DFT results

We ran rev-vdW-DF2 on α-N (Pa-3) (remark: doubtful: the pseudopotential, basis or grid may have caused an error) and found that its volume is 20.8 Å^3/atom.